First-principles data

A Mo-on-Al substitution (Mo$_{Al}$) (6-fold site) in delta-Al$_{3}$Ni$_{2}$ (1 in 18) was studied in r2SCAN (remark: doubtful), where its substitution energy equals 2.91 eV.

A Hg-on-Ga substitution (Hg$_{Ga}$) in Sr$_{3}$Ga$_{2}$P$_{4}$ (No. 15) (1 in 8) was studied in PET-OMat-S (machine-learned potential), where its substitution energy equals 1.36 eV.

Within r2SCAN, an In-on-Zn substitution (In$_{Zn}$) in Au$_{2}$ZnAt$_{4}$ (No. 111) (1 in 4) is found to have a substitution energy of 0.65 eV.

Within TM, Ir substituting for Co in MoCoGa (F-43m) (1 in 8) (remark: doubtful: it includes the strain energy of another functional's geometry) is found to have a substitution energy of 0.10 eV.

A Ge-on-Ga substitution (Ge$_{Ga}$) in ScRu$_{2}$Ga$_{2}$ (No. 127) (1 in 12) was studied in MACE-MPA-0 (machine-learned potential), where its substitution energy equals 0.06 eV.

Within r²SCAN+SOC, a Pb-on-In substitution (Pb$_{In}$) in In$_{2}$GaBSb$_{4}$ (No. 25) (1 in 8) (remark: doubtful: it includes the strain energy of another functional's geometry) is found to have a substitution energy of 1.16 eV.

Within r2SCAN, a S-on-Te substitution (S$_{Te}$) in β-tin(II) telluride (1 in 16) (remark: doubtful: the cells may differ in a second way, such as a distortion that only some of them made, so their differences needn't come from the stated change) is found to have a substitution energy of -0.19 eV.

Within TM, an As-on-S substitution (As$_{S}$) (site 2 of 2) in selenium monosulfide (SeS) (No. 19) (1 in 16) (remark: doubtful: it includes the strain energy of another functional's geometry) is found to have a substitution energy of 0.56 eV.

A Pb-on-Hf substitution (Pb$_{Hf}$) (3-fold site) in Sc$_{2}$Hf$_{3}$N$_{4}$ (No. 164) (1 in 12) was studied in r2SCAN, where its substitution energy equals 3.23 eV.

A Cu-on-Au substitution (Cu$_{Au}$) in AuGeAs$_{2}$ (No. 122) (1 in 8) was studied in MACE-MPA-0 (machine-learned potential), where its substitution energy equals -0.10 eV.

Within PBEsol, Li substituting for Cu (site 2 of 2) in Ag5Cu3 (Pmm2) (1 in 12) is found to have a substitution energy of -0.56 eV.

An As-on-Te substitution (As$_{Te}$) in Cd$_{2}$HgSe$_{2}$Te (No. 44) (1 in 5) was studied in r2SCAN, where its substitution energy equals 1.36 eV.

Within r2SCAN, a Bi-on-Te substitution (Bi$_{Te}$) in Pb$_{4}$S$_{2}$SeTe (No. 2) (1 in 4) is found to have a substitution energy of 1.90 eV.

I substituting for Br (site 1 of 2) in Na2AgSbBr6 (R3) (1 in 24) was studied in r²SCAN+D3(BJ) (remark: doubtful: it includes the strain energy of another functional's geometry), where its substitution energy equals 0.44 eV.

Re substituting for Bi (6-fold site) in BiO2 (P-1) (1 in 12) was studied in LDA (remark: doubtful: it includes the strain energy of another functional's geometry), where its substitution energy equals -3.24 eV.

A Mn-on-Fe substitution (Mn$_{Fe}$) (site 3 of 4) in Fe$_{9}$CoPt$_{2}$ (No. 123) (1 in 18) was studied in PBEsol, where its substitution energy equals 0.17 eV.

Within MACE-MPA-0+D3(BJ) (machine-learned potential), a H-on-O substitution (H$_{O}$) (4-fold site) in hexagonal lanthana (1 in 27) is found to have a substitution energy of 4.46 eV.

Within BEEF-vdW, a Cl-on-Se substitution (Cl$_{Se}$) (site 2 of 3) in ZrPt$_{2}$S$_{3}$Se$_{3}$ (No. 156) (1 in 12) (remark: doubtful: it relaxed to a cell whose proportions differ from the given one's by over 8%) is found to have a substitution energy of 0.55 eV.

Within MACE-MPA-0 (machine-learned potential), a Ti-on-Ru substitution (Ti$_{Ru}$) in FeSi-type ruthenium monosilicide (1 in 16) is found to have a substitution energy of -0.32 eV.

Within HSE06, In substituting for Ge (site 2 of 2) in SnGe3O8 (C2) (1 in 6) (remark: doubtful: it includes the strain energy of another functional's geometry) is found to have a substitution energy of 4.29 eV.

Within HSE06, Ga substituting for Ge (8-fold site) in Sr5Ge3 (I4/mcm) (1 in 12) (remark: doubtful: it includes the strain energy of another functional's geometry) is found to have a substitution energy of 0.99 eV.

Within r2SCAN, a Si-on-In substitution (Si$_{In}$) (site 1 of 2) in ordered In$_{0.5}$Al$_{0.5}$N (No. 25) (1 in 12) is found to have a substitution energy of -2.00 eV.

Within HSE06, an I-on-Br substitution (I$_{Br}$) (4-fold site) in CsLi$_{2}$Br$_{3}$ (No. 115) (1 in 24) is found to have a substitution energy of 0.65 eV.

Within r²SCAN+rVV10, a Cl-on-S substitution (Cl$_{S}$) (site 3 of 6) in Ge$_{3}$Bi$_{2}$S$_{6}$ (No. 8) (1 in 18) is found to have a substitution energy of -0.22 eV.

Within SOGGA, Fe substituting for Ni (site 2 of 3) in Pd3Ni3GeSi5 (P4mm) (1 in 12) (remark: doubtful: it includes the strain energy of another functional's geometry) is found to have a substitution energy of -0.26 eV.

A N-on-O substitution (N$_{O}$) (2-fold site) in NaBiHf$_{2}$O$_{6}$ (No. 146) (1 in 18) was studied in MACE-MPA-0+D3(BJ) (machine-learned potential), where its substitution energy equals 4.48 eV.

Ta substituting for Hf in HfIrRhSn (I-4m2) (1 in 8) was studied in mBEEF (remark: doubtful: it includes the strain energy of another functional's geometry), where its substitution energy equals 1.63 eV.

Within PET-OMat-S (machine-learned potential), a vanadium-on-Fe substitution (8-fold site) in xifengite (Fe$_{5}$Si$_{3}$) (1 in 20) is found to have a substitution energy of 0.51 eV.

Within HSE06, a Cl-on-S substitution (Cl$_{S}$) (next to 3 Sn) in WSn$_{3}$S$_{4}$Se$_{4}$ (No. 160) (1 in 8) is found to have a substitution energy of -1.45 eV.

S substituting for P in Y2Pd6P3 (P31m) (1 in 9) was studied in PBEsol, where its substitution energy equals 0.58 eV.

Within PBEsol, a Te-on-As substitution (Te$_{As}$) (site 2 of 2) in In$_{2}$Al$_{3}$As$_{4}$Sb (No. 119) (1 in 12) is found to have a substitution energy of 0.87 eV.

A Ge-on-In substitution (Ge$_{In}$) (site 2 of 3) in In$_{3}$Ga$_{4}$AlN$_{8}$ (No. 160) (1 in 9) was studied in r²SCAN+rVV10, where its substitution energy equals -0.20 eV.